First-principles data

According to HSE06, Hf on Ga's site near the interface of amorphous Al2O3 on amorphous InGaZnO4 (3.8 Å into the amorphous InGaZnO4 from interface 1) (remark: one site in one model; shallow levels aren't counted; includes a wider rearrangement of the stack) has a stable charge across the gap of amorphous InGaZnO4 of 1 e.
According to r2SCAN, an O vacancy with added H and F near the a-SiO2/a-InGaZnO4 interface (1.3 Å deep in a-InGaZnO4, measured from interface 1) (remark: one site in one model; shallow levels aren't counted) has a stable charge across the gap of amorphous InGaZnO4 of 2 e.